Simulation summary

1. La2CI2 (space group P-3m1): DFT-HSE06 calculated minimum direct energy gap 0.95 eV
2. CuRhF6 (space group R-3): DFT-HSE06 calculated minimum direct energy gap 1.44 eV, density 5.00 g cm⁻³